Computed values

We ran r²SCAN with HSE06 band edges on interstitial Ta in GaAl3P4 [P-43m] (an ordered alloy, with the pure elements as reservoirs) (remark: a lower state may be missing; not checked against measurements) and found that its formation energy for EF in the middle of the band gap is 3.42 eV and its equilibrium charge state for a mid-gap Fermi level is 1 e.
When a Ga atom (bonded to 4 O; 3.38 Å from the defect) at an O vacancy (charge 0; the missing O was bonded to 3 Ga; nearest metals Ga at 1.5 Å, Ga at 1.5 Å, Ga at 2.4 Å, Ga at 3.0 Å and Ga at 3.0 Å) in amorphous In-Ga oxide (In:Ga = 1:2) is calculated with HSE06 on r²SCAN geometries (remark: such values missed their lab check; a learned potential made the glass), the nuclear quadrupole coupling constant C_Q of ⁷¹Ga is -25.9 MHz.
When a vacant Mg site in rock-salt magnesium oxide (μ_tot(q = +1) = 3 μB, μ_tot(q = 0) = 2 μB) is calculated with DD-r²SCAN (remark: the carrier changes its orbital on the way; from an extrapolated curve; such barriers missed their lab check, and real ones can be far lower), the classical hole-capture energy barrier from the crossing of the configuration-coordinate curves, initial charge 0 is 0.00 eV.
When a Ga dangling bond (backed by two As and one O) with added NH2 near the interface of Al2O3 on Ga-terminated GaAs(001) (GaAs side, 0.7 Å from interface 1, i.e. the upper (001) face of GaAs with cation termination meeting Al₂O₃) is calculated with HSE06 (remark: one site in one model; the passivant also bonds to other atoms), the net magnetic moment (spin only) in charge state 0 is 0.00 μB.
We ran optB88-vdW//rev-vdW-DF2 on Ni(iPr-amd)2(ads) → Ni(CH₃CH(CH₂)NC(CH₃)NCH(CH₃)CH₃)(iPr-amd)(ads) + H(ads) on C₂H₅-precovered (3.0 per nm²) Al/Ni-terminated NiAl(110) (1.64 nm² cell, iPr-amd: N,N'-diisopropylacetamidinate) (remark: the same calculation in rev-vdW-DF2 missed its lab check on clean surfaces' barriers; the surface itself rearranges; any barrier to entering the layer is left out) and found that its ETS − E(gas-phase reactant) is -0.30 eV.
We ran PBEsol on rutile-type TiO₂ with 3 Ta and 1 Li substituted on the Ti sublattice per 16-formula-unit cell (space group Cm, lowest-energy configuration sampled, fully relaxed at zero pressure, a ≤ b in the parent rutile frame) (remark: not checked against measurements; the rutile cell can't hold a distortion that may lower it; functionals disagree on how polar it is; undoped rutile TiO2 comes out much too soft; includes local shifts around the defects) and found that its average polar displacement of Ti along a is 0.009 Å, its avg. Ti polar shift ∥ b is 0.009 Å and its avg. Ti polar shift ∥ c is 0.043 Å.
We ran DD-PBE0 on HSE06 geometries on In on P's site in zinc-blende InP [F-43m] (charge +2, spin 1, about C3v symmetry, nucleus: P with 4 In at 2.54 to 2.59 Å, 3.99 Å from the atom with the most spin, mean of 3 alike) (remark: the ground state is unsure) and found that its atomic spin population (Voronoi partitioning) is 0.046 electrons.
When interstitial H at the Ga core of the perfect 60° dislocation in GaAs [F-43m] (Burgers vector 1/2⟨110⟩, line along ⟨110⟩, glide plane (111), core structure: glide set, with a 5/7 ring and a single period, one defect per 16.0 Å of line) is calculated with r2SCAN, the dNN(H), bulk, q = +1 is 1.54 Å and the net charge on the hydrogen atom from Löwdin population analysis, for the bulk defect with total charge +1 is -0.03 e.
We ran rev-vdW-DF2 on SiH3 adsorbed on Si-terminated CoSi2(111) precovered with 1.3 iPr-amd per nm² (1.49 nm² cell, iPr-amd: N,N'-diisopropylacetamidinate) and found that its closest Si(ads)–Co(surf) contact is 2.24 Å, its shortest Si-Si bond length at the adsorbate/surface interface is 2.48 Å, its closest H(ads)–Si(surf) contact is 1.78 Å and its longest Si-H bond length in the adsorbate is 1.64 Å.
We ran r²SCAN ΔSCF on HSE06 geometries on a Zn atom (bonded to 3 O at 1.95 to 2.00 Å; 2.2 Å from the defect's centre; 1.5 Å into the amorphous InGaZn4O7 from the interface) at an O vacancy with added 2 H (charge +4; 0.5 Å into the amorphous InGaZn4O7 from the interface) in a stack of a-HfO₂/a-InGaZn₄O₇ stack (remark: atoms' shifts narrowly missed their lab check; one small model of the interface; includes a wider rearrangement of the stack; an unsure alignment; atoms move off their sites; the passivant doesn't stay bonded at the defect; the defect has rebonded away from its first site) and found that its change in the same atom's Zn 2p binding energy on introducing the defect is 0.78 eV.
We ran r2SCAN on a Zn atom (bonded to 4 O; 3.40 Å from the defect) at an O vacancy (charge 0; the missing O was bonded to 4 Zn; nearest metals Zn at 1.6 Å, Zn at 1.7 Å, Zn at 1.8 Å, Zn at 2.5 Å and In at 3.0 Å) in non-crystalline In-Zn oxide of metal composition In:Zn = 1:5 (remark: such values missed their lab check; a learned potential made the glass; it may ionize in a larger cell) and found that its ⁶⁷Zn NMR quadrupolar coupling parameter C_Q is 19.0 MHz and its quadrupole asymmetry parameter η is 0.64.
When Fe on the Ga site complexed with a N interstitial in wurtzite gallium nitride [#186] (charge 0, spin 2, about Cs symmetry, nucleus: Ga with 4 N at 1.86 to 1.92 Å, 3.49 Å from the atom with the most spin) is calculated with DD-PBE0 on HSE06 geometries, the CQ(⁶⁹Ga) is 27.5 MHz and the atomic spin population (Voronoi partitioning) is -0.004 electrons.